First-principles data

With GGA-PBEsol, we obtain for V7PbAl4C4 in Cm (close pair) a closest separation of the Pb atom pair of 3.169 angstrom.
With r²SCAN, we obtain for In7PbO12 in P-1 (far pair) a closest separation of the Pb atom pair of 5.131 angstrom.
With HSE, we obtain for Ca4Y7PbO16 in No. 5 (middle impurity pair) a closest separation of the Pb atom pair of 5.905 angstrom.
With GGA-PBEsol, we obtain for Ga9Al16Pb2P18As9 in No. 8 (near configuration) a closest separation of the Pb atom pair of 4.102 angstrom.
Calculations on Mg5PbNb2Ir8 in No. 123 (well-separated dopants) with r²SCAN yield a closest separation of the Pb atom pair of 6.284 angstrom.
With r²SCAN, we obtain for Li5PbNb2O8 in P2 (middle pair) a closest separation of the Pb atom pair of 3.922 angstrom.
With r²SCAN, we obtain for ordered Y6PbAs3.5Sb3.5 in No. 148 (well-separated dopants) a closest separation of the Pb atom pair of 7.356 angstrom.